DFT results

A neutral missing Ti atom (site 4 of 5) in trigonal NbTi5C2N4 in P3m1 (48-atom supercell) was studied in DFT (r2SCAN) (remark: doubtful: the cells may differ in a second way, such as a distortion that only some of them made, so their differences needn't come from the stated change), where its density of states N(E) averaged over approximately EF ± 0.4 eV equals 0.297 states/eV per atom. cubic intermetallic YScPt2 in Fm-3m was studied in r2SCAN+rVV10, where its density of states N(E) averaged over approximately EF ± 0.4 eV equals 0.547 states/eV per atom. Within HSEsol, a neutral Cu interstitial in monoclinic Al5In3P6Sb2 in Cm (48-atom supercell) (remark: doubtful: a label or description may not fit the structure that was computed) is found to have a density of states N(E) averaged over approximately EF ± 0.4 eV of 0.050 states/eV per atom. hexagonal intermetallic BaSr2Ag6 in P6/mmm was studied in hybrid DFT (HSE06), where its density of states N(E) averaged over approximately EF ± 0.4 eV equals 0.350 states/eV per atom. Within DFT (r2SCAN), orthorhombic Sn5Ge9 (tin germanide) in Imm2 is found to have a density of states N(E) averaged over approximately EF ± 0.4 eV of 0.070 states/eV per atom. A substitutional Y impurity at the Sc site in tetragonal intermetallic Sc2PtPd in P4/mmm (substitution level 1/16) was studied in r2SCAN+rVV10, where its density of states N(E) averaged over approximately EF ± 0.4 eV equals 0.595 states/eV per atom. modified-fluorite ruthenium(IV) oxide was studied in hybrid DFT (HSE06), where its density of states N(E) averaged over approximately EF ± 0.4 eV equals 0.286 states/eV per atom. A substitutional Si impurity at the C site in AlZr3C2 MAX phase (substitution level 1/16) was studied in hybrid DFT (HSE06), where its density of states N(E) averaged over approximately EF ± 0.4 eV equals 0.225 states/eV per atom. Within r2SCAN+SOC, a neutral Y self-interstitial in hexagonal YPd2Si (yttrium palladium silicide) in P63/mmc (32-atom supercell) is found to have a density of states N(E) averaged over approximately EF ± 0.4 eV of 0.479 states/eV per atom. Cu substituting for Rh (site 1 of 2) in Ti6Rh7Al16 in Fm-3m (1 in 7) was studied in DFT (LDA), where its density of states N(E) averaged over approximately EF ± 0.4 eV equals 0.427 states/eV per atom. A neutral missing Ga atom (6-fold site) in monoclinic Ba4Ga2O (barium gallium oxide) in P21/m (28-atom supercell) was studied in hybrid DFT (HSE06), where its density of states N(E) averaged over approximately EF ± 0.4 eV equals 0.598 states/eV per atom. A substitutional Au impurity at the Pt site in monoclinic intermetallic La8RuIrPt2 in P2/m (substitution level 1/8) was studied in vdW-DF2, where its density of states N(E) averaged over approximately EF ± 0.4 eV equals 1.084 states/eV per atom.